Calculated properties

ScInTe$_3$ (space group Cmc2$_1$, No. 36), F-on-Te substitution, site 4a at 0 0.4 0.69
functional: r2SCAN+rVV10 with HSE06 band edges
unpaired electrons (charge +1): 0.00
unpaired electrons (charge 0): 1
unpaired electrons (charge -1): 0.00

strontianite (SrCO3) (space group Pnma), interstitial O
functional: r2SCAN with HSE06 band edges
unpaired electrons (charge +1): 1
unpaired electrons (charge 0): 0.00
unpaired electrons (charge -1): 1
unpaired electrons (charge -2): 0.00